Within r2SCAN, a Ga atom (bonded to 3 O; to 4 O without the defect; 1.80 Å from the defect) at an O vacancy (charge 0; the missing O was bonded to 2 Ga and 1 Zn; nearest metals Zn at 1.6 Å, Ga at 1.8 Å, Ga at 1.8 Å, Zn at 3.2 Å and In at 3.4 Å) in a-InGaZnO₄ obtained at a quenching rate of 270 K ps⁻¹ (remark: such values missed their lab check; a learned potential made the glass) is found to have a quadrupole coupling C_Q of ⁷¹Ga of 15.1 MHz and a field-gradient asymmetry η of 0.65.